Simulation summary

- step Ir(acac)(CO)₂* → Ir(CH₃C(O)CC(CH₃)O)(CO)₂* + H* on the (211) surface of iridium precovered with 6.6 CH₃ species per square nanometre, 1.82 nm² cell, acac: acetylacetonate: harmonic transition-state theory on optB88-vdW//rev-vdW-DF2 (remark: the same calculation in rev-vdW-DF2 missed its lab check on clean surfaces' barriers; may be too fast, as any rise to the separated fragments isn't counted) log10 of the reactive uptake coefficient at 300 °C, excluding site blocking by the layer 0.0
- TiN(100) (clean surface), surface Ti atom (bonded to 5 N, and to C of the adsorbate; 0.1 Å below the adsorbate-free surface's top heavy atom; one of 4 alike) beside intact adsorbed CoCp(CO)2, adsorption density 0.86 nm⁻²: RPBE ΔSCF on r2SCAN+rVV10 geometries (remark: its lab check passed, but had no case like this; partly dissociated, with a bond stretched by over 18%) XPS chemical shift of Ti 2p3/2 from the substrate component 0.14 eV
- gaseous Ru(CO)4(NMe3), name: tetracarbonyl(trimethylamine)ruthenium: binary-encounter-Bethe (BEB) theory on G0W0 levels//ωB97X-D3(BJ) (remark: not checked against measurements) maximum total electron-impact ionization cross section 29.8 Å², peak position of the electron-impact ionization cross section 82 eV
- TaN [P-6m2], Fe migration by the vacancy mechanism, on N's site, paired with a vacancy of N: DFT (r2SCAN) Bader charge on Fe in the most stable configuration -1.24 e, μ(Fe) in the lowest-energy state 0 μ_B, defect-induced volume change upon relaxation, lowest-energy state 9.7 Å³, shortest Fe-N distance in the lowest-energy state 2.09 Å, shortest Fe-Ta distance in the lowest-energy state 2.20 Å
- initially bare monoclinic ZrO2(-111), then modified (O replaced by 2 F: 10.5 per nm²), recoil ejection of ZrF from the surface, kick along the outward normal to the group ZrF as a whole with ligands that it shared with its neighbours, which has 3 Zr-O, 4 Zr-F and 1 F-Zr bonds to the surface and whose Zr lies 4.33 Å below the highest atom, 1.33 nm² cell at 0 K, one trajectory after a recoil of 19.78 eV: r2SCAN molecular dynamics (remark: may be off, as the trajectory didn't conserve energy well) PE gain (t = 9.06 fs) 2.23 eV, PE gain (t = 19.05 fs) 4.82 eV, PE gain (t = 30.03 fs) 6.32 eV, PE gain (t = 41.61 fs) 7.88 eV, PE gain (t = 54.76 fs) 8.86 eV, PE gain (t = 68.85 fs) 9.07 eV
- RhF₆* → RhF₅* + F* step on RhSi(011) with Si termination, MnP prototype, axes b < a < c, and 20.2 Rh per nm² preadsorbed, A = 1.58 nm²: optB88-vdW//rev-vdW-DF2 (remark: the same calculation in rev-vdW-DF2 missed its lab check on clean surfaces' barriers) TS energy vs. gas-phase reactant -5.45 eV, transition-state destabilisation relative to the clean surface, both energies referenced to the gas (positive = less stable) 0.96 eV
- monoclinic hafnium(IV) oxide, silicon–carbon complex (Si_Hf–C_O), oxygen site having 4 hafnium neighbours, mean distance 2.20 Å, excess of spin-up over spin-down worth 0 μB at charge +2 and 1 μB at charge +1, charge +2 relaxed to a metastable form: DFT (r2SCAN) (remark: it has rearranged away from the named sites; one charge is never the lowest (negative U); this method missed its lab check) charge-state transition level (2+/+) referenced to the VBM 1.58 eV, charge-state transition level (2+/+) under the CBM 3.01 eV
- amorphous ternary oxide containing indium and gallium in a mole ratio of 2 to 1, O atom (neighbours Ga at 1.87 Å (which has 5 O), In at 2.19 Å (5 O), In at 2.19 Å (6 O)), pristine structure from quench run 3, 1 eV line broadening, absolute energy scale set by the measured peak of ZnO: LAK with a full core hole on r2SCAN geometries (remark: such values missed their lab check; a learned potential made the glass) oxygen K-edge XAS onset (0.25 Mb cross-section threshold) 531.60 eV, center of gravity of the O K-edge absorption from 528 to 548 eV 538.21 eV, O K-edge XAS peak position (1st of 3 peaks) 533.3 eV, O K-edge photoabsorption peak location (no. 2 of 3) 536.0 eV, O K-edge absorption peak energy (3rd of 3 peaks) 537.4 eV
- reaction (CH₃)₃CNH₂* → CH₃C(CH₂)(CH₃)NH₂* + H* on Ru(0001) precovered with 1.3 DMPD per nm², 1.59 nm² cell, dmpd: 2,4-dimethylpentadienyl: harmonic transition-state theory on RPBE//rev-vdW-DF2 (remark: may be too fast, as any rise to the separated fragments isn't counted) log10 of the forward rate constant in s⁻¹ at 200 °C 3.5, log10 of the forward rate constant in s⁻¹ at 300 °C 5.0, log10 of the forward rate constant in s⁻¹ at 400 °C 6.1
- WO₂Cl₂(gas) + H₂(gas) → W(solid) + O₂(gas) + 2 HCl(gas): CCSD(T) with measured sublimation enthalpies enthalpy of reaction at 298 K 5.46 eV
- clean Si(001)-2×1, strained by +1.5% in its plane, neutral P atom on Si's site, simulation cell of area 2.44 nm²: RPBE//r2SCAN+rVV10 (remark: r2SCAN+rVV10 missed its lab check; the reference's carrier lies at the surface, so it depends on that one's depth) segregation energy from the ninth atomic layer to the top atomic layer (negative if favourable) -0.96 eV, energy to move the atom from the ninth to the second atomic layer, negative if favourable -0.36 eV, ΔE_seg, 9th-to-3rd-layer inter-row site, negative = favorable 0.01 eV, layer-9-to-layer-3 segregation energy at an under-row site, negative for favourable segregation -0.44 eV, E_seg (9th → 4th atomic layer, between the dimer rows), negative when favorable -0.05 eV, E(layer 4, under a dimer row) − E(layer 9), negative if favorable -0.47 eV
- wurtzite-type Ga₀.₆₇Sc₀.₃₃N(0001) capacitor with Si-terminated CoSi₂(111) electrodes at zero bias, 8 cation planes thick, ordered alloy with zigzag chains of the rarer cation, fluorite-type CoSi2 strained to fit the film, abrupt single-domain model, at the interface that the polarization points toward: r2SCAN+rVV10 (remark: not checked against measurements) number of contacts per unit area between film Sc and electrode Co atoms 4.7 per nm², minimum Sc(film)–Co(electrode) interatomic distance d_min 2.76 Å, average Sc–Co contact length (Sc in the film, Co in the electrode) 3.18 Å, number of contacts per unit area between film Ga and electrode Co atoms 3.5 per nm², minimum Ga(film)–Co(electrode) interatomic distance d_min 2.80 Å, average Ga–Co contact length (Ga in the film, Co in the electrode) 2.88 Å
- hydroxyl-terminated hexagonal La₂O₃(0001) with a surface OH density of 10.0 nm⁻², reaction OH* + N2H4 → NHNH2* + H2O (surface group's replacement), surface supercell of 1.20 nm²: transition-state theory on RPBE//r2SCAN+rVV10 (remark: not checked against measurements; the barrier may be largely the molecule's release from another site; the products lie above the transition state; the saddle may be that of another motion) log10 of the rate in s⁻¹ per unoccupied site for gas-phase reactant at 1 Torr crossing the barrier at 100 °C -12.0, log10 of the rate in s⁻¹ per unoccupied site for gas-phase reactant at 1 Torr crossing the barrier at 200 °C -9.3, log10 of the rate in s⁻¹ per unoccupied site for gas-phase reactant at 1 Torr crossing the barrier at 300 °C -7.5, log10 of the rate in s⁻¹ per unoccupied site for gas-phase reactant at 1 Torr crossing the barrier at 400 °C -6.2
- CH₃OH adsorbed on N(CH₃)₂-precovered Mo(110) with 4.5 N(CH₃)₂ per nm², A = 1.12 nm²: rev-vdW-DF2 d(C–H) in the adsorbate 1.10 Å, d(C–O) in the adsorbate 1.43 Å, d(O–H) in the adsorbate 0.98 Å
- ordered Hf₀.₅Zr₀.₅O₂ [P1̄, triclinic], platinum on the zirconium site, chemically ordered alloy: hybrid DFT (HSE06) (remark: spin-orbit coupling matters here, and is left out; less sure for a partly filled d or f shell; the host's gap may be too narrow) charge-state transition level (+/0) referenced to the VBM 0.85 eV, charge-state transition level (+/0) under the CBM 4.60 eV, charge-state transition level (0/2-) referenced to the VBM 2.96 eV, charge-state transition level (0/2-) under the CBM 2.49 eV, charge-state transition level (2-/4-) referenced to the VBM 4.69 eV, charge-state transition level (2-/4-) under the CBM 0.76 eV
- amorphous ternary oxide containing indium and zinc in a mole ratio of 1 to 2, O atom (bonded to 4 Zn; 3.85 Å from the defect) at interstitial H (charge -1; as H on metal; nearest metals Zn at 1.8 Å, In at 2.0 Å, Zn at 2.8 Å, Zn at 3.0 Å and In at 3.0 Å): HSE06 on r2SCAN geometries (remark: such values missed their lab check; a learned potential made the glass; usually not the lowest form at this charge; the sign means little, as η is near 1) ¹⁷O quadrupole coupling C_Q (eQV_zz/h) 2.01 MHz